Simulation summary

At the transition-state theory on ωB97M-V//r2SCAN+rVV10 level, (1,3-cyclohexadiene)(methylcyclopentadienyl)iridium adsorbed on amorphous SiO<sub>2</sub> film surface with an areal OH density of 4.1/nm² (simulation cell cross-section 1.45 nm²) (remark: not checked against measurements; one patch of a glass that a learned potential made; the slab has a lower form) shows an Arrhenius E<sub>des</sub> for intact molecular desorption at 250 °C of 1.04 eV, a log10 of the molecular desorption rate constant in s⁻¹ at 150 °C of 5.5, a log10 of the molecular desorption rate constant in s⁻¹ at 250 °C of 7.9, a log10 of the molecular desorption rate constant in s⁻¹ at 350 °C of 9.5 and a log10 of the molecular desorption rate constant in s⁻¹ at 450 °C of 10.6.

At the transition-state theory on optB88-vdW//r2SCAN+rVV10 level, tetraisopropoxohafnium adsorbed on a full inhibitor layer of aniline (bound by aniline + OH* → C6H6N* + H2O; 4.2 per nm²), less one molecule per cell, on amorphous HfO<sub>2</sub> film surface with an areal OH density of 6.7/nm² (simulation cell cross-section 1.19 nm²) (remark: not checked against measurements; crowded by its periodic images; one patch of a glass that a learned potential made; with estimated vibrations) shows an Arrhenius E<sub>des</sub> for intact molecular desorption at 250 °C of 1.30 eV, a log10 of the molecular desorption rate constant in s⁻¹ at 150 °C of 4.4, a log10 of the molecular desorption rate constant in s⁻¹ at 250 °C of 7.3 and a log10 of the molecular desorption rate constant in s⁻¹ at 350 °C of 9.3.

According to transition-state theory on rev-vdW-DF2//r2SCAN+rVV10, MoOCl4 adsorbed on a full inhibitor layer of aniline (bound by aniline → C6H6N* + ½ H2; 2.7 per nm²) on bare (110) face of tungsten (simulation cell cross-section 1.48 nm²) (remark: not checked against measurements; the inhibitors move aside, over an unknown barrier; with estimated vibrations) has an Arrhenius E<sub>des</sub> for intact molecular desorption at 400 °C of 2.67 eV, a log10 of the molecular desorption rate constant in s⁻¹ at 250 °C of -7.8, a log10 of the molecular desorption rate constant in s⁻¹ at 400 °C of -2.0 and a log10 of the molecular desorption rate constant in s⁻¹ at 550 °C of 1.6.

At the transition-state theory on optB88-vdW//r2SCAN+rVV10 level, bis(ethylcyclopentadienyl)ruthenium adsorbed on a full inhibitor layer of aniline (bound by aniline → C6H6N* + H*; 2.7 per nm²) on pristine NiSi(010) in the Pnma setting, where b is the smallest lattice parameter (simulation cell cross-section 1.13 nm²) (remark: not checked against measurements; the slab has a lower form; with estimated vibrations) shows an Arrhenius E<sub>des</sub> for intact molecular desorption at 250 °C of 1.12 eV, a log10 of the molecular desorption rate constant in s⁻¹ at 150 °C of 4.9, a log10 of the molecular desorption rate constant in s⁻¹ at 250 °C of 7.5 and a log10 of the molecular desorption rate constant in s⁻¹ at 350 °C of 9.2.

At the transition-state theory on r2SCAN+rVV10 level, H2O adsorbed on a full inhibitor layer of isopropanol (bound by iPrOH → C3H7O* + ½ H2; 3.4 per nm²) on bare Cu(111) (1.48 nm² cell) (remark: this method missed its lab check on layers' densities and losses) shows an Arrhenius E<sub>des</sub> for intact molecular desorption at 250 °C of 0.30 eV, a log10 of the pre-exponential for desorption of the adsorbed molecule without reaction, in s⁻¹, at 250 °C of 14.1, a log10 of the molecular desorption rate constant in s⁻¹ at 150 °C of 10.5, a log10 of the molecular desorption rate constant in s⁻¹ at 250 °C of 11.2, a log10 of the molecular desorption rate constant in s⁻¹ at 350 °C of 11.6 and a log10 of the molecular desorption rate constant in s⁻¹ at 450 °C of 11.9.

At the transition-state theory on optB88-vdW//r2SCAN+rVV10 level, HfCl4 adsorbed on a full inhibitor layer of (dimethylamino)trimethylsilane (bound by SiMe3(NMe2) + H* → SiC3H9* + C2H7N; 3.4 per nm²), less one molecule per cell, on Si(100)-(2×1), with one OH and one H on each dimer, and every OH on the same side of the row (1.18 nm² cell) (remark: not checked against measurements; with estimated vibrations) shows an Arrhenius E<sub>des</sub> for intact molecular desorption at 250 °C of 1.07 eV, a log10 of the molecular desorption rate constant in s⁻¹ at 150 °C of 5.4, a log10 of the molecular desorption rate constant in s⁻¹ at 250 °C of 7.9 and a log10 of the molecular desorption rate constant in s⁻¹ at 350 °C of 9.5.

According to transition-state theory on optB88-vdW//r2SCAN+rVV10, Mo(CO)6 adsorbed on a full inhibitor layer of 3-hexyne (bound by hexyne → C6H9* + ½ H2; 2.8 per nm²) on clean TiN(100) (simulation cell cross-section 1.78 nm²) (remark: not checked against measurements; its electronic state is in doubt; with estimated vibrations) has an Arrhenius E<sub>des</sub> for intact molecular desorption at 250 °C of 0.52 eV, a log10 of the molecular desorption rate constant in s⁻¹ at 150 °C of 10.2, a log10 of the molecular desorption rate constant in s⁻¹ at 250 °C of 11.4 and a log10 of the molecular desorption rate constant in s⁻¹ at 350 °C of 12.2.

According to transition-state theory on r2SCAN+rVV10, MoO2Cl2 adsorbed on a full inhibitor layer of butanethiol (bound by BuSH → C4H9S* + ½ H2; 5.0 per nm²) on (2×1) oxygen-covered Mo(110) surface (½ ML in threefold sites) (simulation cell cross-section 1.82 nm²) (remark: not checked against measurements; with estimated vibrations) has an Arrhenius E<sub>des</sub> for intact molecular desorption at 400 °C of 0.58 eV, a log10 of the pre-exponential for desorption of the adsorbed molecule without reaction, in s⁻¹, at 400 °C of 16.4, a log10 of the molecular desorption rate constant in s⁻¹ at 250 °C of 10.8, a log10 of the molecular desorption rate constant in s⁻¹ at 400 °C of 12.1 and a log10 of the molecular desorption rate constant in s⁻¹ at 550 °C of 12.8.